tetragonal Ba4Bi2O (space group I4mm) | perturbation theory (r2SCAN) | electronic relative permittivity ε_el provided to AMSET: 8.8
orthorhombic TiSn3O8 (space group Cmmm) | r2SCAN meta-GGA | magnetization M: 0.00 Bohr magnetons per atom
orthorhombic Sr3Ag6Cd5 (space group Immm) | r2SCAN meta-GGA | ρ: 7.24 g/cm3 | decomposition energy (negative if stable): 2 meV atom⁻¹ | cohesive energy E_c: 2.26 eV atom⁻¹ | density of states at the Fermi level: 0.42 per eV per atom
LuMn6AlGe5 (space group P-6m2), (0001) surface | r2SCAN meta-GGA | workfunction: 4.84 eV
orthorhombic BaLaSmCuO5 (space group Cmmm) | r2SCAN+rVV10 | modulus of elasticity in shear: 65 GPa | Young's modulus: 169 GPa
monoclinic cesium fluorochromate (CsCrO3F) (space group Cc) | HSE06 with spin-orbit coupling | calculated electronic band gap: 4.44 eV
tetragonal Mg2ZnN2 (space group I4/mmm) | r2SCAN meta-GGA | atomic volume: 11.9 Å^3/atom
orthorhombic BaSi6N8 (space group Imm2) | r2SCAN meta-GGA | incompressibility: 171 GPa
cubic In7GaSb8 (space group F-43m) | r2SCAN+rVV10 | modulus of elasticity in shear: 23 GPa | Young's modulus: 60 GPa
orthorhombic CuAuS (space group Pbcm) | r2SCAN meta-GGA | formation enthalpy: -0.14 eV atom⁻¹
(310) monoclinic FeCo4Ga surface (space group C2/m) | r2SCAN meta-GGA | workfunction: 4.77 eV
brannerite-type copper metavanadate (space group C2/m) | HSE06 hybrid DFT | calculated electronic band gap: 3.27 eV
monoclinic Cu2Mg(PO4)2 (space group P21/c) | HSE06 hybrid DFT | magnetization M: 0.00 Bohr magnetons per atom
orthorhombic MgZn4O5 (space group Cmc21) | r2SCAN meta-GGA | ε_s: 8.2
triclinic La4Sb2O9 (space group P1) | r2SCANh (remark: without LO-TO splitting) | ω_max(Γ): 697 cm^-1
wurtzite-derived Zn2PN3 | mBJ | calculated difference between the lowest direct gap and the fundamental band gap in mBJ: 0.76 eV